DFT results

1. tetragonal BiNi6V (space group P4/mmm, tetragonal), -3% biaxial strain in (001), no Poisson relaxation: r2SCAN mean nearest-neighbor separation 2.446 Å, minimum first-shell coordination distance d_min of Bi 2.510 Å, longest Bi bond length in the first coordination shell 2.682 Å
2. tetragonal CaMgRb2Sb2 (space group P-4m2, tetragonal): r2SCAN a-axis lattice constant 5.125 Å, unit cell dimension c 8.577 Å, ρ 3.530 g/cm^3, mean nearest-neighbor separation 3.319 Å
3. rhombohedral CrF6Zn (space group R-3, rhombohedral), ε_[0001] = +1.2%, uniaxial: HISS calculated E_gap 4.50 eV
4. rhombohedral MnZn3Zr2 (space group R-3m, rhombohedral): MACE-MPA-0 (machine-learned potential) formation enthalpy -0.22 eV/atom
5. orthorhombic Cu2O3Sr (space group Pmmn, orthorhombic), ε_[001] = -1%, uniaxial: HSE12s density of states within about 0.4 eV of the Fermi energy 0.239 states/eV per atom, strain energy 0.462 meV per atom, uniaxial normal stress (compression negative) -1.101 GPa
6. orthorhombic K2MgNa2P4Zn3 (space group Fmm2, orthorhombic): r2SCAN average distance between Zn and its 4 nearest neighbours 2.513 Å
7. rhombohedral AsNi3Zn2 (space group R-3m, rhombohedral): optB88-vdW (remark: doubtful: the average over energy may be far from the value at the Fermi level itself, and can even change the other way) density of states within about 0.2 eV of the Fermi energy 0.606 states/eV per atom
8. orthorhombic Br5ClCs2V2 (space group Amm2, orthorhombic): PBEsol+DMFT (remark: not the ground state) calculated E_gap 2.95 eV